DFT results

* WC-type NbN, Pd incorporated on the Nb sublattice, 1 out of 18: SOGGA density of states within about 0.4 eV of the Fermi energy 0.200 states/eV per atom
* monoclinic Ni2Zr3Ge4 (C2/m): DFT (r2SCAN) average volume per atom 16.4 Å³/atom